Task: estimate the r²SCAN result for Ba2AgAu6Si (space group R-3m, #166).
Answer: mean interband ε2 from 800 to 2500 nm 28

Q: What does r²SCAN give for DyMn12 (space group I-4m2, #119)?
A: The mean interband ε2 from 800 to 2500 nm is 34.

Task: estimate the r²SCAN result for Ba2Pt2Sn (space group Immm).
Answer: mean interband ε2 from 800 to 2500 nm 22

Q: What does r²SCAN give for Sc2TiRh5Si2 (space group P4/mbm, #127)?
A: The mean interband ε2 from 800 to 2500 nm is 29.